r2SCANh run on Zn4Ti5GeO16 (space group Cm, #8) finished: computed band gap = 3.4 eV
GW (G0W0@r2SCAN) run on Ga2MoO6 (space group P42/mnm, #136), start: r²SCAN finished: computed band gap = 2.1 eV